DFT results

Within optB86b-vdW, the (010) surface of HfTiSi2 (P21/m) (7.4 Å film) is found to have a near-Fermi-level density of states (DOS, window half-width ≈ 0.2 eV) of 0.598 states/eV per atom.
Within DFT-r2SCAN, a (001)-oriented surface of MoFe$_{2}$B$_{4}$ (molybdenum iron boride) (#71) (18.8 Å film) is found to have a near-Fermi-level density of states (DOS, window half-width ≈ 0.2 eV) of 0.376 states/eV per atom, a spin polarization near the Fermi level of -42.24 % and a max. atomic spin moment m$_{s}$ of 2.110 μB.
The (001) surface of Ta2VC3 (Immm) (9.2 Å film) was studied in DFT-PBE, where its near-Fermi-level density of states (DOS, window half-width ≈ 0.2 eV) equals 0.544 states/eV per atom.
Within DFT (LDA), Ni$_{3}$Ga$_{2}$Sb$_{2}$ (nickel gallium antimonide) (#12) is found to have a near-Fermi-level density of states (DOS, window half-width ≈ 0.2 eV) of 0.472 states/eV per atom.
Within DFT-PBEsol, HfZr$_{2}$N$_{3}$ (hafnium zirconium nitride) (#71) is found to have a near-Fermi-level density of states (DOS, window half-width ≈ 0.2 eV) of 0.316 states/eV per atom.
A (100)-oriented surface of MoRuGe$_{2}$ (molybdenum ruthenium germanide) (#4) (4.9 Å film) was studied in DFT-PBE (remark: doubtful), where its near-Fermi-level density of states (DOS, window half-width ≈ 0.2 eV) equals 0.332 states/eV per atom.
Within DFT-PBEsol, the (100) surface of LaSbTe (P4/nmm) (6.6 Å film) (remark: doubtful) is found to have a near-Fermi-level density of states (DOS, window half-width ≈ 0.2 eV) of 0.910 states/eV per atom.
The (100) surface of ZrTi5N6 (C2/m) (6.5 Å film) was studied in DFT-PBE, where its near-Fermi-level density of states (DOS, window half-width ≈ 0.2 eV) equals 0.384 states/eV per atom.